Compound	Space group	Theory	Enthalpy of formation [eV per atom]	experiment
KNa$_{3}$U$_{2}$Se$_{6}$	C2/m	r²SCAN+rVV10	-1.49	-
BaCu2Ge3O9·H2O	Cmcm	r2SCAN meta-GGA	-1.67	-
VRhIr	Cmcm	r2SCAN meta-GGA	-0.43	-
Rb$_{3}$Pu$_{2}$HfTe$_{6}$	C2/m	r²SCAN+rVV10	-1.33	-
MoBe$_{22}$	Fd-3m	r2SCAN meta-GGA	-0.05	-
Sc4PtAl3	P4/mmm	r2SCAN meta-GGA	-0.69	-
Sr$_{2}$IrPtN	P4/mmm	r2SCAN meta-GGA	-0.72	-
SrZnOS	Pbca	r2SCAN meta-GGA	-2.04	-
NaMg$_{2}$V$_{3}$O$_{10}$	P-1	r2SCAN meta-GGA	-2.70	-
HfZr$_{14}$Ti	Amm2	r2SCAN meta-GGA	0.07	-
HfZrPdAu	P4mm	r2SCAN meta-GGA	-0.63	-
Ni$_{2}$RhCu$_{5}$	C2/m	r2SCAN meta-GGA	0.07	-
Hf2ZrCo4Si4	Immm	r2SCAN meta-GGA	-0.76	-
Fe$_{3}$NiN	Pm-3m	r2SCAN meta-GGA	-0.05	-
blue vitriol (CuSO$_{4}$·5H$_{2}$O)	-	r²SCAN+U+rVV10	-1.17	formation enthalpy = -2280 kJ/mol for CuSO4(H2O)5 (triclinic)
Hf$_{5}$TaRu$_{4}$	P4/mmm	r2SCAN meta-GGA	-0.66	-
NaCr3S5	C2/m	r2SCAN meta-GGA	-1.13	-
Zr$_{6}$Bi$_{2}$Sb	P-62m	r2SCAN meta-GGA	-0.49	-
NiRhSe$_{4}$	P2/m	r²SCAN+rVV10	-0.41	-
CaCu$_{4}$Ge	F-43m	r2SCAN meta-GGA	-0.12	-
FeNi2Pt3	Cmmm	r2SCAN meta-GGA	-0.23	-
Cs$_{2}$NaTaSe$_{4}$	Fddd	r²SCAN+rVV10	-1.30	-
DyY3V4O16	C222	r2SCAN meta-GGA	-3.30	-
Ca$_{3}$Fe$_{2}$(SeO$_{3}$)$_{6}$	R-3c	r²SCAN+U	-1.70	-